DFT results

formula, symmetry, functional, formation enthalpy [eV/atom]
RhPd2Pt, P63/mmc, r2SCAN meta-GGA, 0.02
Mg4Ag3, R-3, r2SCAN meta-GGA, -0.18
Ra2In2O5, Ima2, r2SCAN meta-GGA, -2.22
C6H8N2O, P21/c, r2SCAN+rVV10, -0.20
Ca2Ac3NpN6, P-1, r2SCAN meta-GGA, -1.30
BaIn2Ga2, I4/mmm, r2SCAN meta-GGA, -0.47
PdPt2Be3, P-3m1, r2SCAN meta-GGA, -0.71
Sr8Co4Fe4O23, Imm2, r2SCAN+U, -2.10
Ti2Rh3Zn, P4/mmm, r2SCAN meta-GGA, -0.81
BaCoPuO6, P-31c, r2SCAN+U, -2.33
Mg3Ag2, I4/mmm, r2SCAN meta-GGA, -0.17
Ba2Pd2Pt, Immm, r2SCAN meta-GGA, -0.68
Na2Sn(C2O4)2, C2/c, r2SCAN meta-GGA, -1.46
CaBeB14, Imma, r2SCAN meta-GGA, -0.25
Co4CuGa5, P4/mmm, r2SCAN meta-GGA, -0.15
NaCo(CO3)2, R-3, r2SCAN+U, -1.58
Rb4(O2)Br3, C2/c, r2SCAN+rVV10, -1.61
Sr2Zn7, R-3m, r2SCAN meta-GGA, -0.21
AgCrTaS4, Imma, r2SCAN meta-GGA, -0.88
Ba2IrPtIn4, Amm2, r2SCAN meta-GGA, -0.64
CdPt(PO4)2, C2/m, r2SCAN meta-GGA, -1.78
Ca3AgGe3, C2/m, r2SCAN meta-GGA, -0.67
Y4Cu2ZnAl, R-3m, r2SCAN meta-GGA, -0.30
AgZnSb, C2/m, r2SCAN meta-GGA, 0.01